Relaxed structures from a DFT study of Na on Sn's site next to interstitial H in SnO (P4/nmm)

They can include metastable forms, forms that only their symmetry keeps from distorting, and reference structures, such as a clean host or a free molecule. Many lattices were held, and may come from another functional. Learned potentials proposed many of the starting structures, and made any amorphous part.

A supercell with the defect (1 H, 1 Na, 36 O and 35 Sn atoms), relaxed in r2SCAN:
73
Lattice="-3.8079 3.8079 -9.8774 11.4238 0 0 -3.8079 -11.4238 0" pbc="T T T"
O -2.91 -1.017 -9.872
O 4.801 -0.799 -9.852
O -4.657 1.032 -9.875
O -2.693 2.903 -9.874
O -0.986 -6.77 -9.789
O 2.912 -6.773 -9.825
O 4.69 -4.807 -9.76
O -0.833 -2.713 -9.763
O 2.848 1.028 -9.801
O 1.186 -4.765 -9.703
O 0.855 2.815 -9.725
Sn -2.782 -2.892 -8.856
Sn -2.802 -6.771 -8.674
Sn -6.617 -6.683 -8.677
Sn 0.967 -6.671 -8.714
Sn 1.028 -2.829 -8.731
Sn 4.743 -2.797 -8.72
Sn -2.797 0.943 -8.745
Sn 0.94 0.874 -8.703
Sn 4.799 1.045 -8.723
Sn 2.892 -8.547 -6.224
Sn -0.998 -8.556 -6.112
Sn -4.709 -8.541 -6.098
Sn -0.924 -4.713 -6.102
Sn 2.891 -4.735 -6.119
Sn 6.651 -4.732 -6.097
Sn -0.942 -0.958 -6.11
Sn 2.889 -0.906 -6.123
Sn 6.663 -0.95 -6.106
O 0.948 -8.542 -5.111
O 4.812 -8.545 -5.029
O 2.872 -6.692 -5.007
O -0.945 -6.641 -4.971
O -2.835 -4.711 -4.985
O 2.892 -2.813 -4.998
O 0.978 -0.932 -5.002
O -0.961 0.946 -4.971
O 6.693 1.006 -5.045
O -2.864 -8.552 -4.868
O 6.673 -6.628 -4.93
O 1.002 -4.759 -4.923
O 4.741 -4.778 -4.905
O -0.917 -2.835 -4.911
O 6.636 -2.848 -4.926
O 4.795 -0.883 -4.909
O 8.554 -0.942 -4.93
O 2.867 1.001 -4.928
Sn 0.98 -6.676 -3.9
Sn 8.566 0.984 -3.858
Sn 4.76 -6.681 -3.828
Sn -2.847 -6.611 -3.777
Sn -2.853 -2.84 -3.778
Sn 1 -2.817 -3.799
Sn 4.753 -2.831 -3.774
Sn 0.955 0.944 -3.775
Sn 4.796 1.031 -3.848
H 1.119 -7.541 -1.461
Sn -1.169 -8.548 -1.235
Sn 2.917 -4.808 -1.166
Sn 6.729 -4.671 -1.175
Sn -0.885 -0.931 -1.17
Na 3.135 -8.628 -1.067
Sn 6.688 -8.594 -1.086
Sn -0.963 -4.728 -1.148
Sn 2.917 -0.929 -1.146
Sn 6.663 -0.933 -1.114
O 0.959 -8.123 -0.687
O -1.13 -6.668 -0.078
O 6.76 -6.573 -0.096
O 4.857 -4.717 -0.086
O 2.85 -2.939 -0.061
O 8.6 -0.959 -0.104
O -0.813 -10.298 -0.008

A supercell with the defect (1 H, 1 Na, 36 O and 35 Sn atoms), relaxed in HSE06:
73
Lattice="-3.8079 3.8079 -9.8774 11.4238 0 0 -3.8079 -11.4238 0" pbc="T T T"
O -2.922 -1.017 -9.873
O -4.656 1.038 -9.871
O -2.685 2.903 -9.872
O -0.992 -6.785 -9.787
O 2.911 -6.782 -9.823
O 4.685 -4.816 -9.763
O 4.796 -0.789 -9.843
O 2.846 1.038 -9.799
O 1.192 -4.767 -9.707
O -0.827 -2.691 -9.748
O 0.842 2.811 -9.722
Sn -2.771 -2.875 -8.857
Sn -2.799 0.943 -8.751
Sn -2.807 -6.782 -8.68
Sn -6.618 -6.685 -8.685
Sn 0.968 -6.674 -8.723
Sn 1.038 -2.831 -8.737
Sn 4.738 -2.801 -8.728
Sn 0.944 0.875 -8.706
Sn 4.796 1.05 -8.726
Sn 2.891 -8.546 -6.203
Sn -0.993 -8.559 -6.104
Sn -4.711 -8.547 -6.089
Sn -0.928 -4.714 -6.099
Sn 2.891 -4.741 -6.113
Sn 6.656 -4.732 -6.099
Sn -0.938 -0.958 -6.104
Sn 2.888 -0.91 -6.119
Sn 6.662 -0.947 -6.1
O 0.946 -8.54 -5.101
O 4.818 -8.546 -5.018
O 2.872 -6.692 -4.992
O -0.947 -6.641 -4.975
O -2.834 -4.71 -4.988
O 2.893 -2.819 -5.003
O 0.981 -0.934 -5.002
O -0.961 0.94 -4.967
O 6.693 1.006 -5.037
O -2.864 -8.557 -4.871
O -4.747 -6.628 -4.938
O 0.999 -4.763 -4.928
O 4.744 -4.781 -4.917
O -0.916 -2.835 -4.916
O 6.636 -2.849 -4.933
O 4.796 -0.886 -4.912
O 8.554 -0.943 -4.936
O 2.869 0.998 -4.93
Sn 0.972 -6.671 -3.906
Sn 4.79 1.022 -3.853
Sn 8.57 0.976 -3.864
Sn 4.77 -6.675 -3.837
Sn -2.848 -6.614 -3.789
Sn -2.853 -2.841 -3.79
Sn 1 -2.82 -3.81
Sn 4.757 -2.835 -3.789
Sn 0.958 0.943 -3.782
H 1.105 -7.517 -1.459
Sn -1.17 -8.544 -1.226
Sn 2.927 -4.802 -1.156
Sn 6.733 -4.668 -1.166
Sn -0.886 -0.934 -1.161
Na 3.129 -8.628 -1.062
Sn 6.691 -8.598 -1.082
Sn -0.973 -4.728 -1.137
Sn 2.916 -0.932 -1.137
Sn 6.668 -0.936 -1.11
O 0.954 -8.089 -0.683
O -1.154 -6.666 -0.084
O 6.766 -6.574 -0.101
O 4.87 -4.713 -0.084
O 2.849 -2.948 -0.055
O 8.6 -0.961 -0.109
O -0.807 -10.292 -0.01

A supercell with the defect (1 H, 1 Na, 36 O and 35 Sn atoms), relaxed in PBEsol:
73
Lattice="-3.8079 3.8079 -9.8774 11.4238 0 0 -3.8079 -11.4238 0" pbc="T T T"
O -4.615 -6.488 -9.873
O -2.912 -1.015 -9.868
O -4.658 1.037 -9.859
O -2.687 2.9 -9.872
O -0.995 -6.768 -9.763
O 2.917 -6.78 -9.813
O 4.802 -0.795 -9.835
O 2.845 1.025 -9.79
O 1.194 -4.769 -9.688
O 4.693 -4.811 -9.734
O -0.833 -2.715 -9.745
O 0.856 2.811 -9.706
Sn -2.799 -2.906 -8.861
Sn -6.607 -6.692 -8.656
Sn 0.969 -6.682 -8.695
Sn 1.038 -2.825 -8.72
Sn 4.741 -2.795 -8.706
Sn -2.788 0.943 -8.732
Sn 0.934 0.861 -8.69
Sn 4.798 1.055 -8.704
Sn -2.808 -6.774 -8.638
Sn 2.895 -8.546 -6.227
Sn -1.005 -8.562 -6.125
Sn -4.697 -8.543 -6.109
Sn -0.926 -4.701 -6.12
Sn 2.891 -4.741 -6.133
Sn 6.655 -4.728 -6.116
Sn -0.939 -0.965 -6.128
Sn 2.893 -0.908 -6.141
Sn 6.659 -0.946 -6.116
O 0.94 -8.54 -5.114
O 4.823 -8.543 -5.029
O 2.87 -6.694 -4.995
O -0.955 -6.637 -4.993
O -2.835 -4.701 -4.992
O 2.895 -2.819 -5.011
O 0.983 -0.938 -5.011
O -0.953 0.938 -4.984
O 6.692 1.009 -5.039
O -2.861 -8.558 -4.859
O -4.737 -6.625 -4.942
O 0.998 -4.756 -4.933
O 4.746 -4.782 -4.919
O -0.916 -2.83 -4.906
O 6.632 -2.846 -4.935
O 4.793 -0.885 -4.908
O 8.554 -0.945 -4.941
O 2.862 0.997 -4.934
Sn 0.965 -6.671 -3.904
Sn 8.577 0.977 -3.858
Sn 4.774 -6.676 -3.826
Sn -2.842 -6.605 -3.777
Sn -2.857 -2.838 -3.773
Sn 1.005 -2.815 -3.797
Sn 4.751 -2.835 -3.774
Sn 0.955 0.934 -3.77
Sn 4.786 1.029 -3.841
H 1.084 -7.483 -1.51
Sn -1.179 -8.553 -1.24
Sn 2.91 -4.818 -1.169
Sn 6.738 -4.665 -1.18
Sn -0.879 -0.932 -1.172
Na 3.134 -8.63 -1.058
Sn 6.698 -8.605 -1.08
Sn -0.969 -4.718 -1.148
Sn 2.927 -0.926 -1.149
Sn 6.645 -0.931 -1.104
O 0.954 -8.098 -0.736
O -1.134 -6.669 -0.079
O 6.765 -6.574 -0.1
O 4.86 -4.726 -0.093
O 2.855 -2.942 -0.067
O 8.596 -0.954 -0.104

A supercell with the defect (1 H, 1 Na, 36 O and 35 Sn atoms), relaxed in RPBE:
73
Lattice="-3.8079 3.8079 -9.8774 11.4238 0 0 -3.8079 -11.4238 0" pbc="T T T"
O -4.587 -6.462 -9.857
O -4.644 1.054 -9.858
O 2.902 -6.788 -9.816
O -1.008 -6.731 -9.785
O -2.915 -1.027 -9.83
O 4.818 -0.792 -9.847
O 2.83 1.012 -9.789
O 1.186 -4.764 -9.695
O 4.688 -4.821 -9.739
O -0.842 -2.747 -9.738
O 0.853 2.818 -9.671
Sn -2.803 -2.95 -8.838
Sn 0.951 -6.676 -8.683
Sn 1.036 -2.825 -8.702
Sn 4.748 -2.799 -8.696
Sn 0.917 0.844 -8.673
Sn -2.775 0.958 -8.714
Sn 4.794 1.057 -8.688
Sn -6.61 -6.694 -8.635
Sn -2.798 -6.741 -8.604
Sn 2.893 -8.541 -6.247
Sn -0.922 -4.682 -6.152
Sn 2.895 -4.746 -6.152
Sn 2.905 -0.894 -6.165
Sn -1.013 -8.577 -6.142
Sn -4.689 -8.539 -6.115
Sn 6.649 -4.735 -6.131
Sn -0.956 -0.974 -6.145
Sn 6.661 -0.947 -6.127
O 0.931 -8.545 -5.119
O 4.829 -8.533 -5.021
O 2.863 -6.701 -4.981
O -0.96 -6.628 -5.021
O -2.832 -4.691 -5.004
O 2.909 -2.81 -5.027
O 0.982 -0.939 -5.035
O -0.961 0.93 -4.98
O 6.701 1.021 -5.035
O -4.728 -6.618 -4.91
O 4.737 -4.793 -4.9
O 1.003 -4.74 -4.93
O 6.622 -2.855 -4.928
O -0.916 -2.825 -4.878
O 8.542 -0.951 -4.911
O 4.805 -0.877 -4.89
O 2.861 0.987 -4.907
O -2.86 -8.563 -4.828
Sn 0.951 -6.662 -3.886
Sn 4.77 -6.682 -3.783
Sn 1.018 -2.803 -3.774
Sn 4.796 1.037 -3.798
Sn 8.573 0.985 -3.822
Sn -2.827 -6.592 -3.749
Sn -2.86 -2.846 -3.734
Sn 4.747 -2.835 -3.743
Sn 0.95 0.918 -3.735
H 1.095 -7.473 -1.517
Sn -1.174 -8.568 -1.276
Na 3.164 -8.63 -1.152
Sn 2.888 -4.843 -1.193
Sn -0.948 -4.715 -1.17
Sn 6.736 -4.664 -1.212
Sn -0.887 -0.93 -1.206
Sn 2.949 -0.909 -1.175
Sn 6.693 -8.609 -1.109
Sn 6.618 -0.922 -1.124
O 0.973 -8.128 -0.788
O -1.121 -6.687 -0.095
O 6.774 -6.572 -0.113
O 4.843 -4.743 -0.117
O 2.85 -2.942 -0.101
O 8.573 -0.957 -0.121
O 1.136 -0.884 -0.019
